Within rev-vdW-DF2, solid Fe(C5Me5)2 (molecular crystal, space group Cmce, 2 formula units per primitive cell) (remark: this method missed its lab check on differences between like compounds; melting and decomposition are ignored; this method overstates metal-organics' vapor pressures, on average over tenfold; this functional's sublimation energies depend on the pseudopotentials) is found to have a log10 of the vapor pressure in Pa (25 °C) of -4.1, a log10 of the vapor pressure in Pa (125 °C) of 0.8, a log10 of the vapor pressure in Pa (175 °C) of 2.4, a log10 of the vapor pressure in Pa (225 °C) of 3.6 and a sublimation temperature at a vapor pressure of 1 Torr of 440 K. solid W(C5H5)(CF3)(CO)3 (CF3 has SMILES F[C-](F)F) (molecular crystal, space group P1, 1 formula unit per primitive cell, hypothetical packing copied from the Mo analogue) was studied in r2SCAN+rVV10//rev-vdW-DF2 (remark: the same calculation in rev-vdW-DF2 missed its lab check on differences between like compounds; melting and decomposition are ignored), where its log10 of the vapor pressure in Pa (25 °C) equals -2.5, its log10 of the vapor pressure in Pa (50 °C) equals -1.1, its log10 of the vapor pressure in Pa (100 °C) equals 1.1, its log10 of the vapor pressure in Pa (150 °C) equals 2.8 and its sublimation temperature at a vapor pressure of 1 Torr equals 401 K. Within r2SCAN-D4//rev-vdW-DF2, crystalline ZnCl₂ (framework structure, space group I-42d, 2 formula units per primitive cell) (remark: the same calculation in rev-vdW-DF2 missed its lab check on differences between like compounds; melting and decomposition are ignored) is found to have a log10 of the vapor pressure in Pa (25 °C) of -11.7, a log10 of the vapor pressure in Pa (250 °C) of -0.9, a log10 of the vapor pressure in Pa (300 °C) of 0.3, a log10 of the vapor pressure in Pa (350 °C) of 1.4 and a sublimation temperature at a vapor pressure of 1 Torr of 666 K. Within r2SCAN-D4//rev-vdW-DF2, solid Al(C7H13N2)(Me)2 (C7H13N2 has SMILES CN=C(C)C=C(C)[N-]C) (molecular crystal, space group Pmmn, 2 formula units per primitive cell) (remark: the same calculation in rev-vdW-DF2 missed its lab check on differences between like compounds; melting and decomposition are ignored; this method overstates metal-organics' vapor pressures, on average over tenfold) is found to have a log10 of the vapor pressure in Pa (25 °C) of -0.2, a log10 of the vapor pressure in Pa (50 °C) of 1.1, a log10 of the vapor pressure in Pa (100 °C) of 3.1, a log10 of the vapor pressure in Pa (150 °C) of 4.6 and a sublimation temperature at a vapor pressure of 1 Torr of 348 K.